At the HSE level, CuCr4TiSe8 in F-43m shows a theoretical lowest direct bandgap of 1.01 eV.